DFT results

r2SCAN run on Na3Ga2(PO4)2F3 (No. 63) finished: net magnetization = 0.0 μ_B/atom
HSE06 run on Be4Se3S (No. 215) finished: net magnetization = 0.0 μ_B/atom
r2SCAN run on DyFeSi (No. 129) (remark: 4f moments left out) finished: net magnetization = 0.0 μ_B/atom; vs observed: saturation moment per atom 1.73 μB (PbFCl type)
r2SCAN run on Ni2H (No. 60) (remark: the magnetic order is undecided) finished: net magnetization = 0.2 μ_B/atom
r2SCAN run on Sr2IrO5 (No. 146) (remark: the magnetic order is undecided) finished: net magnetization = 0.0 μ_B/atom
HSE06 run on CaHf(PO4)2 (No. 62) finished: net magnetization = 0.0 μ_B/atom
r2SCAN run on LiZn2BS4 (No. 26) finished: net magnetization = 0.0 μ_B/atom
r2SCAN+rVV10 run on BaAgPoF (No. 129) finished: net magnetization = 0.0 μ_B/atom
r2SCAN run on KAgF2 (P63/mmc) finished: net magnetization = 0.0 μ_B/atom
r2SCAN+rVV10 run on MgAl2Te4 (No. 39) finished: net magnetization = 0.0 μ_B/atom
r2SCAN run on L12 Pt3Sn (Pm-3m) finished: net magnetization = 0.0 μ_B/atom
r2SCAN run on TaWCN (Cm) finished: net magnetization = 0.0 μ_B/atom
r2SCAN+rVV10 run on CuUO3Cl (Imma) finished: net magnetization = 0.0 μ_B/atom
HSE06+D3 run on Rb3Li2SiAs3 (No. 12) finished: net magnetization = 0.0 μ_B/atom
r2SCAN run on AcRu2Ge2 (No. 70) finished: net magnetization = 0.0 μ_B/atom
r2SCAN+rVV10 run on BeW2N4 (R-3m) finished: net magnetization = 0.0 μ_B/atom